## 3R-MoS₂, Rh_Mo defect
G₀W₀@r2SCAN + r2SCAN+rVV10 relaxation energies results
remark: less sure for a partly filled d or f shell; a charge may not be stable; not converged with the cell's size; not checked against measurements
E(−/2−) - E_VBM: 1.36 eV

## ordered Ga₀.₈₇₅Al₀.₁₂₅As (F4̄3m, #216), Zr_Al defect, atomically ordered alloy
G₀W₀@r2SCAN + r2SCAN relaxation energies results
remark: spin-orbit coupling matters here, and is left out; less sure for a partly filled d or f shell; not converged with the cell's size; not checked against measurements
E(+/0) - E_VBM: 1.29 eV

## P_Cl in free-standing monolayer BiOCl
DFT-HSE06 results
remark: such values missed their lab check
E(2+/2−) - E_VBM: 2.54 eV
E_CBM - E(2+/2−): 1.23 eV
ε(+2/-2) vs. vacuum: -5.64 eV

## zinc-blende GaAs (F4̄3m, #216), Cl_As defect, overall spin moment 1 μB when the defect charge is +1, 0 μB when it is 0
HISS results
remark: one charge is never the lowest (negative U); this method missed its lab check
E(+/0) - E_VBM: 1.23 eV
E_CBM - E(+/0): 0.49 eV

## rutile GeO₂, V_O-Si_Ge pair, lowest formation energy configuration for each q
DFT-r2SCAN results
remark: not checked against measurements
E(2+/0) - E_VBM: 1.73 eV
dε(+2/0)/dP, referenced to the VBM: 0 meV/GPa
pressure coefficient of EC − ε(+2/0): 52 meV/GPa

## freestanding 1T-ZrS₂ monolayer with one Pt adatom
rev-vdW-DF2 results
remark: at one charge the adatom has sunk in, nearly as a split interstitial; such values missed their lab check
E(2+/0) - E_VBM: -0.14 eV
E_CBM - E(2+/0): 1.28 eV
ε(+2/0) vs. vacuum: -6.74 eV

## wurtzite AlN (P6₃mc, #186), Zn_Al-Mg_Al pair, lowest formation energy configuration for each q
DD-r2SCAN results
remark: not checked against measurements
E(0/−) - E_VBM: 1.06 eV
dε(0/-1)/dP, referenced to the VBM: -3 meV/GPa
pressure coefficient of EC − ε(0/-1): 47 meV/GPa

## ordered Mg₀.₂₅Zn₀.₇₅Se (P4̄3m, #215), Zr_Zn defect, atomically ordered alloy
DD-RSH-CAM results
remark: less sure for a partly filled d or f shell
E(2+/+) - E_VBM: 1.72 eV
E_CBM - E(2+/+): 1.65 eV
E(+/0) - E_VBM: 2.79 eV
E_CBM - E(+/0): 0.58 eV

## c-BN, V_B defect, overall spin moment 1 μB when the defect charge is -2, 0 μB when it is -3
DD-r2SCAN results
E(2−/3−) - E_VBM: 3.90 eV
E_CBM - E(2−/3−): 2.77 eV

## MgZnO2 (Pmc21), Mo on Mg's site, an ordered alloy
r2SCAN with HSE06 band edges results
remark: less sure for a partly filled d or f shell; an unsure finite-size correction; the host's gap may be too narrow
E(4+/3+) - E_VBM: 0.73 eV
E_CBM - E(4+/3+): 3.13 eV
E(3+/2+) - E_VBM: 1.32 eV
E_CBM - E(3+/2+): 2.55 eV

## additional zinc atom in the amorphous ZrSiO₄ matrix, ground-state site in each structural model, averaged over models
HSE06 on r2SCAN geometries results
remark: not checked against measurements; a learned potential made the glass
E(2+/0) - E_VBM: 4.13 eV

## OH on S's site in free-standing monolayer WSSe (Janus 2H)
rev-vdW-DF2 results
remark: a carrier spreads over the cell; such values missed their lab check
E(+/0) - E_VBM: 1.26 eV
E_CBM - E(+/0): 0.48 eV
ε(+1/0) vs. vacuum: -4.38 eV
E(0/−) - E_VBM: 1.80 eV
E_CBM - E(0/−): -0.06 eV
ε(0/-1) vs. vacuum: -3.84 eV